Computed values

With r²SCAN, we obtain for amorphous 47.9B2O3·20.2P2O5·31.9CaO (remark: a learned potential made the glass) a static relative permittivity εr of 5.72.